First-principles data

crystal	symmetry	case	theory	remark	result
4H-SiC	-	Pt_i, spin state with total moment 1 μB for defect charge -1 and 0 μB for defect charge -2	HISS	such values missed their lab check	Franck-Condon photoionization energy for electron release from charge -2 0.89 eV; vertical emission energy for recombination of a valence band hole with the defect in charge state -2 2.79 eV
a-In-Ga-O (cation ratio In:Ga = 3:1)	-	In atom (bonded to 6 O at 2.04 to 2.47 Å), quenched, defect-free, sample ID 2	HSE06 on r2SCAN geometries	such values missed their lab check, which had only other elements; a learned potential made the glass	¹¹⁵In NMR quadrupolar coupling parameter C_Q 334 MHz
second transition state in the aqueous cleavage of the Sb-O bond of Sb(OH)2-OSb(OH)2 (a cluster model of the native oxide of a III-V compound of Sb) by HF with H3O⁺	-	3 further explicit waters, etchant at 1 mol/L, its parts already together, associative path; at this point: H transfer	ωB97M-V/SMD//B3LYP-D4	-	bond order (Wiberg) of the Sb–O linkage to the departing fragment 0.57; net atomic charge of the antimony centre from intrinsic atomic orbitals 1.69 e; q_IAO(leaving O) -0.86 e
YAG (Y3Al5O12)	Ia-3d	Ti_Al, Wyckoff 16a site, 6-fold coordinated by O, mean neighbour distance 1.92 Å	HSE	this method missed its lab check	most positive stable charge state 1 e
anatase-type TiO2 with a clean exposed (101) plane	-	ordered monolayer of the phosphonic acid C12H27O3P (R-PO(OH)2 → RPO3H* + H*, R = dodecyl, H* on a surface anion), molecular coverage 2.58 nm⁻², 1 per periodic cell	r2SCAN+rVV10 on rev-vdW-DF2 geometries	not checked against measurements	average reaction energy per adsorbate (uncoated surface and gas as reference, negative = favourable) -3.42 eV
amorphous In-Ga-Zn oxide (In:Ga:Zn = 3:2:1)	-	In atom (bonded to 5 O; to 6 O without the defect; 2.33 Å from the defect) at an O vacancy (charge 0; the missing O was bonded to 3 In and 1 Ga; nearest metals In at 1.4 Å, Ga at 2.1 Å, In at 2.3 Å, In at 2.6 Å and Zn at 3.3 Å)	LAK on r2SCAN geometries	such values missed their lab check, which had only other elements; a learned potential made the glass; it may ionize in a larger cell	¹¹⁵In NMR quadrupolar coupling parameter C_Q 198 MHz
CH3NH2* fragmentation step giving CH3* + NH2* on an Ni(111) slab	-	-	harmonic transition-state theory on RPBE//rev-vdW-DF2	-	lg(k_fwd/s⁻¹) at 200 °C -7.3; lg(k_fwd/s⁻¹) at 300 °C -3.7; lg(k_fwd/s⁻¹) at 400 °C -1.2; base-10 logarithm of the per-site reverse rate constant in s⁻¹ at 300 °C and unit coverages -1.9; log10 γ at 300 °C, γ = reaction probability per gas-surface collision -16.9
bare TiN(100) surface	-	tricarbonyl(1,3-cyclohexadiene)ruthenium adsorbed on a full inhibitor layer of acetylacetone (enol) (bound by Hacac → C5H7O2* + ½ H2; 3.4 per nm²), lateral cell area: 1.78 nm²	transition-state theory on optB88-vdW//r2SCAN+rVV10	not checked against measurements; its electronic state is in doubt; with estimated vibrations	log10 of the molecular desorption rate constant in s⁻¹ at 150 °C 11.3; log10 of the molecular desorption rate constant in s⁻¹ at 250 °C 12.6
gas-phase reaction Ru(C6H6)(C4H6) → Ru(C6H6) + butadiene	-	C4H6: butadiene	a collision-limit estimate on ωB97M-V//PBE0-D3(BJ)	not checked against measurements; unsure, as CCSD(T) disagrees	log10 of an upper bound on the high-pressure rate constant in s⁻¹ at 200 °C -16.4; log10 of an upper bound on the high-pressure rate constant in s⁻¹ at 300 °C -10.0; log10 of an upper bound on the high-pressure rate constant in s⁻¹ at 400 °C -5.6
a-InGaZnO4 (cooling rate 270 K/ps)	-	Ga atom (neighbours O at 1.82, 1.83 and 1.86 Å; nearest metal Zn at 3.18 Å; 1.84 Å from the defect) at an O vacancy (charge +1; the missing O was bonded to 2 Ga and 1 Zn; nearest metals Ga at 1.8 Å, Ga at 2.0 Å, Zn at 2.5 Å, Zn at 3.1 Å and In at 3.3 Å)	r²SCAN	not checked against measurements; a learned potential made the glass; this method's Ga and In couplings were 30 to 70% too small in two measured radicals; the isotropic part lacks core polarization; this form is never the stable one in HSE06	A_iso(⁶⁹Ga) 824 MHz; principal hyperfine parameter Aii(⁶⁹Ga), smallest by absolute value 782 MHz; ⁶⁹Ga hyperfine tensor eigenvalue of second-largest magnitude 783 MHz; principal ⁶⁹Ga HFCC (largest in magnitude) 907 MHz
gas-phase dissociation Si(OMe)3(OiPr) → Si(OMe)2(OiPr) + OCH3	-	-	PBE0-D3(BJ)//ωB97X-D3(BJ)	not checked against measurements	BDE at 0 K 5.02 eV
Si(OEt)4 adsorbed on amorphous SiO2 with 4.1 OH per nm²	-	coverage 0.69 per nm², intact	r2SCAN+rVV10	one small patch, and a learned potential made the glass; the surface is metastable, as it has a lower form	adsorption-induced deformation energy of the surface 0.20 eV; adsorbate preparation energy 0.19 eV; adsorbate-surface interaction energy E_int at the adsorbed geometry -1.90 eV; change in nonlocal dispersion energy on adsorption -0.63 eV